Compound	Space group	Theory	Result
Cd2Mg2KAs3	R-3m	GGA-PBEsol	elastic modulus C44 20.08 GPa; VRH Poisson's ratio 0.238; polycrystalline P-wave velocity 3.993 km s⁻¹; transverse wave speed cT in a polycrystalline solid 2.341 km s⁻¹; θD^el 263.7 K
AlMg3ScO6	R3m	rigid-ion Morse (force field)	elastic modulus C44 43.99 GPa; VRH Poisson's ratio 0.356; polycrystalline P-wave velocity 8.372 km s⁻¹; transverse wave speed cT in a polycrystalline solid 3.962 km s⁻¹; θD^el 592.7 K
BaZnGa	P-6m2	SevenNet-l3i5 (machine-learned potential)	elastic modulus C44 13.27 GPa; VRH Poisson's ratio 0.334; polycrystalline P-wave velocity 3.091 km s⁻¹; transverse wave speed cT in a polycrystalline solid 1.544 km s⁻¹; θD^el 166.8 K
AgKF2	P63/mmc	PET-MAD-S 1.6 (machine-learned potential)	elastic modulus C44 6.47 GPa; VRH Poisson's ratio 0.413
CuFeHf2	Fm-3m	HSE	elastic modulus C44 34.06 GPa; largest local spin magnetic moment μ_spin 2.103 μ_B; VRH Poisson's ratio 0.362; polycrystalline P-wave velocity 3.819 km s⁻¹; transverse wave speed cT in a polycrystalline solid 1.776 km s⁻¹; θD^el 232.6 K
MgCuAs	P63mc	HSE	elastic modulus C44 12.55 GPa; VRH Poisson's ratio 0.292
W3Te4	P63/m	PET-MAD-S 1.6 (machine-learned potential)	elastic modulus C44 40.32 GPa; VRH Poisson's ratio 0.231; polycrystalline P-wave velocity 3.337 km s⁻¹; transverse wave speed cT in a polycrystalline solid 1.973 km s⁻¹; θD^el 224.2 K
Ag2BeGeO4	I-4	SevenNet-0 (machine-learned potential)	elastic modulus C44 27.21 GPa; VRH Poisson's ratio 0.386; polycrystalline P-wave velocity 4.891 km s⁻¹; transverse wave speed cT in a polycrystalline solid 2.111 km s⁻¹; θD^el 308.4 K
Al2B4N5Sb	R3	PET-OMAD-S (machine-learned potential)	elastic modulus C44 80.95 GPa; VRH Poisson's ratio 0.240; polycrystalline P-wave velocity 9.003 km s⁻¹; transverse wave speed cT in a polycrystalline solid 5.263 km s⁻¹; θD^el 814.0 K
La2Ni2GeP	P-6m2	MACE-MPA-0 (machine-learned potential)	elastic modulus C44 29.80 GPa; VRH Poisson's ratio 0.333; polycrystalline P-wave velocity 4.335 km s⁻¹; transverse wave speed cT in a polycrystalline solid 2.167 km s⁻¹; θD^el 264.7 K
Al3Cu4Mo	P4/mmm	SevenNet-0 (machine-learned potential)	elastic modulus C44 52.03 GPa; VRH Poisson's ratio 0.384; polycrystalline P-wave velocity 5.327 km s⁻¹; transverse wave speed cT in a polycrystalline solid 2.310 km s⁻¹; θD^el 327.6 K
MgSrS2O8	R-3	MACE-MPA-0 (machine-learned potential)	elastic modulus C44 32.49 GPa; VRH Poisson's ratio 0.219; polycrystalline P-wave velocity 5.409 km s⁻¹; transverse wave speed cT in a polycrystalline solid 3.245 km s⁻¹; θD^el 463.2 K